Simulation summary

orthorhombic Zn₅CdSnO₈ in Immm by PBEsol+D3(BJ) → E_form -1.46 eV per atom